Computed values

Calculations on melt-quenched amorphous WNiAl (atomic ratio W:Ni:Al = 52:37:11) with DFT-r2SCAN (remark: a learned potential made the glass; some cells are partly ordered; not converged) yield a Seebeck coefficient S at 300 K of 1.8 μV K⁻¹.
Calculations on melt-quenched amorphous WCuP (atomic ratio W:Cu:P = 56:39:5) with DFT-r2SCAN (remark: a learned potential made the glass; some cells are partly ordered; not converged) yield a Seebeck coefficient S at 300 K of -0.3 μV K⁻¹.